{"formula": "Li2BaTb2Sc2Te6", "sg": "R-3m", "xc": "r2SCAN meta-GGA", "modulus of elasticity in shear [GPa]": 23, "Young's modulus [GPa]": 59}
{"formula": "Ca3MgAg3", "sg": "Cmcm", "xc": "DFT (PBEsol)", "modulus of elasticity in shear [GPa]": 17, "Young's modulus [GPa]": 44}
{"formula": "GaAl3Te6", "sg": "Pm", "xc": "r2SCAN meta-GGA", "modulus of elasticity in shear [GPa]": 17, "Young's modulus [GPa]": 41}
{"formula": "Zr3N2", "sg": "R-3c", "xc": "r2SCAN meta-GGA", "modulus of elasticity in shear [GPa]": 122, "Young's modulus [GPa]": 306}
{"formula": "Pb3Hf2S7", "sg": "Cmc2_1", "xc": "r²SCAN+rVV10", "modulus of elasticity in shear [GPa]": 20, "Young's modulus [GPa]": 55}
{"formula": "ilmenite-type MnSnO3", "xc": "r²SCAN+U", "modulus of elasticity in shear [GPa]": 57, "Young's modulus [GPa]": 152}
{"formula": "Mg2Cr2VO2(PO4)3", "sg": "P1", "xc": "r²SCAN+U", "modulus of elasticity in shear [GPa]": 85, "Young's modulus [GPa]": 215}
{"formula": "YAsO3", "sg": "P41212", "xc": "r²SCAN+rVV10", "modulus of elasticity in shear [GPa]": 39, "Young's modulus [GPa]": 104}
{"formula": "FeSbTe", "sg": "P21/c", "xc": "r2SCAN meta-GGA", "modulus of elasticity in shear [GPa]": 63, "Young's modulus [GPa]": 147}
{"formula": "Sr2Al2TiGeO6(BO3)2", "sg": "P-3", "xc": "r2SCAN meta-GGA", "modulus of elasticity in shear [GPa]": 55, "Young's modulus [GPa]": 142}
{"formula": "PtHg2", "sg": "P4/mmm", "xc": "DFT (PBEsol)", "modulus of elasticity in shear [GPa]": 32, "Young's modulus [GPa]": 87}
{"formula": "CaAl4Ti5N10", "sg": "P3m1", "xc": "r2SCAN meta-GGA", "modulus of elasticity in shear [GPa]": 147, "Young's modulus [GPa]": 365}